DFT results

formula; symmetry; method; mean atomic volume [Å³/atom]
trigonal KBaAu2Sb2; #164; r²SCAN; 31.9
cubic CuAgBe4; #216; r²SCAN; 9.8